Y$_2$Zr$_2$N$_3$(201) (C2/m, monoclinic) was studied in r2SCAN, where its surface energy equals 1.70 J m⁻².
Within r2SCAN, CuCd$_2$InS$_4$(11$\bar{1}$) (Cm, monoclinic) is found to have a surface energy of 0.42 J m⁻².
Within r2SCAN, Ir$_2$ZnAl(110) (P4/mmm, tetragonal) is found to have a WF of 4.97 eV.
Within r2SCAN+U, Mg$_3$MnO$_4$ (C2/m, monoclinic) is found to have a calculated density of 4.09 g/cm³ and a formation energy with respect to competing phases of 19 meV atom⁻¹.
The (100) surface of HfTi7N8 (Fm-3m) was studied in RPA, on RPBE's structures, where its RPA adsorption energy of CO equals -0.42 eV.
ZrNb$_2$C$_3$ (C2/m, monoclinic) was studied in r2SCAN, where its net magnetic moment μ equals 0.00 μB/atom.
CdAlAsSe (R3m, rhombohedral) was studied in HSE06, where its calculated smallest valence-to-conduction band separation at the same k-point equals 1.95 eV.
Within r2SCAN, NiZn$_3$ (I4/mmm, tetragonal) is found to have a net magnetic moment μ of 0.00 μB/atom.
Lu$_{16}$MgO$_{24}$ (R3, rhombohedral) (without spin polarization) was studied in r2SCAN, where its volume equals 13.7 Å³/atom.
Sr$_2$NiGe$_3$ (P6/mmm, hexagonal) was studied in r2SCAN, where its shear modulus equals 43 GPa and its Young's modulus (Y) equals 104 GPa.
Ti$_2$Sn(0001) (P6$_3$/mmc, hexagonal) was studied in r2SCAN, where its surface energy equals 1.63 J m⁻².
HgSb$_2$ (P$\bar{3}$m1, trigonal) was studied in r2SCAN+rVV10, where its B$_0$ equals 34 GPa.
The (111) surface of Tl2SnSb (P4mm) was studied in r2SCAN, where its surface energy equals 0.31 J m⁻².
Within r2SCAN+rVV10, In$_4$As$_3$P (I$\bar{4}$2m, tetragonal) is found to have a net magnetic moment μ of 0.00 μB/atom.
The (101) surface of La3SbO7 (Cmcm) was studied in r2SCAN (remark: may be polar), where its surface energy equals 1.28 J m⁻².
Zr$_3$Te$_2$ (I4/mmm, tetragonal) was studied in r2SCAN+rVV10, where its lowest antisite pair formation energy equals 2.97 eV.